Simulation summary

| crystal | case | functional | remark | result |
|---|---|---|---|---|
| the reaction CH3OH* → CH3* + OH* on Mo(110) precovered with 7.1 CO per nm² | 1.12 nm² cell | rev-vdW-DF2 | this method missed its lab check on clean surfaces' barriers; a lower path, on which other bonds change too, may exist | activation energy from the adsorbed reactant 1.25 eV; transition-state energy relative to the separately adsorbed products 2.60 eV; ETS(covered) − ETS(clean), both relative to the gas phase -0.11 eV |
| reaction Ir(Me-amd)(CO)2* → Ir(Me-amd)(CO)* + CO* on Ir(111) precovered with 6.2 CH3 per nm² | 1.61 nm² cell, Me-amd: N,N'-dimethylacetamidinate | rev-vdW-DF2 | this method missed its lab check on clean surfaces' barriers | activation energy from the adsorbed reactant 0.34 eV; Ea,app (from the gas-phase reactant) -1.45 eV; ETS(covered) − ETS(clean), both relative to the gas phase 1.87 eV |
| dissociation of CO from adsorbed Rh(acac)(CO)₂, leaving Rh(acac)(CO)* and CO*, on Rh(211) with 5.6 Al per nm² precovered | 1.78 nm² cell, acac: acetylacetonate | RPBE//rev-vdW-DF2 | it may split as it lands | activation energy from the adsorbed reactant 0.40 eV |
| bond-breaking step CH₃OH* → CH₃* + OH* on Ru(101̄5) with a pre-adsorbed (Cp) layer of 1.8 nm⁻² | supercell area of 1.69 nm² | optB88-vdW//rev-vdW-DF2 | the same calculation in rev-vdW-DF2 missed its lab check on clean surfaces' barriers | activation energy from the adsorbed reactant 1.41 eV; transition-state energy relative to the separately adsorbed products 2.96 eV; Ea,app (from the gas-phase reactant) 0.55 eV |